Q: What does r²SCAN give for neutral antisite Se on the Sn sublattice in Pb2 Se1 Sn1 Te2 (space group P3m1) (24-atom supercell) (remark: doubtful)?
A: The largest spin moment on one atom is 0.591 μB.

Task: estimate the GGA-PBEsol result for the (110) Cs2 F6 Fe1 Rb1 surface (space group Fm-3m) (9.7 Å thin film).
Answer: largest spin moment on one atom 4.040 μB

Task: estimate the GGA-PBEsol result for the (001) Al8 Cr1 surface (space group I4/mmm) (3.9 Å thin film).
Answer: largest spin moment on one atom 2.985 μB

Q: What does r²SCAN give for a (10-11)-oriented surface of Pu2O2S (plutonium(III) oxysulfide) (space group P-3m1) (8.8 Å thin film) (remark: doubtful: the cell isn't fully relaxed)?
A: The largest spin moment on one atom is 5.097 μB.